Simulation summary

## FeRuSc2 (space group P4/mmm)
HSE results
remark: doubtful
minimum optical phonon frequency ω_min at the Γ point (imaginary modes negative): 129.8 1/cm

## Al2SrP2 (space group P6_3/mmc)
PET-OMAD-S (machine-learned potential) results
minimum optical phonon frequency ω_min at the Γ point (imaginary modes negative): 56.20 1/cm

## LiRhSe2 (space group R3m)
GGA-PBEsol results
minimum optical phonon frequency ω_min at the Γ point (imaginary modes negative): 153.2 1/cm

## Co3TiB (space group Pm-3m)
BEEF-vdW results
minimum optical phonon frequency ω_min at the Γ point (imaginary modes negative): 134.8 1/cm